First-principles data

perovskite KTaO3 with 6 Nb for Ta in 8 formula units, one quasi-random cell, stress-free, space group Cm, pseudocubic axes a ≤ b ≤ c by r²SCAN+rVV10 (remark: not checked against measurements; one mode may be slightly unstable; includes local shifts around the defects) → mean Ta polar displacement ⟨ua⟩ 0.065 Å, b component of the average Ta polar displacement 0.065 Å, average Ta polar off-centering along c 0.050 Å